Computed values

## MgZn5S5Se in R3m
HSE06 results
calculated widest DOS gap near the Fermi level E_F: 2.704 eV
calculated ε(lowest unoccupied) − ε(highest occupied): 2.704 eV

## ScZrIrAg in F-43m, (110) slab, 9.3 Å thick film
optB88-vdW results
WF: 4.10 eV

## Co2Zr3Ge4 in C2/m
r²SCAN+rVV10 results
remark: doubtful: it includes the strain energy of another functional's geometry
ΔH_f: -0.65 eV/atom

## MnCo3Fe6Ni6 in I4mm
MEAM (force field) results
V/N: 11.4 Å^3/atom

## RuIr2Co in I4/mmm
MACE-MPA-0 (machine-learned potential) results
ΔH_f: 0.01 eV/atom

## Hf4MoGe3 in I4/mcm
PBEsol results
C33: 285.9 GPa
C44: 45.99 GPa
ν (Hill average): 0.300
speed of sound (longitudinal, polycrystalline): 4.624 km s⁻¹
aggregate shear-wave velocity V_S: 2.471 km s⁻¹
Debye temperature from elastic constants: 316.4 K

## Te in P212121, (010) surface, 8.5 Å film
r²SCAN results
surface energy γ: 0.14 J m⁻²

## Mo3Ag in Cmmm, (010) surface, 8.7 Å film
PBEsol results
surface energy γ: 2.35 J m⁻²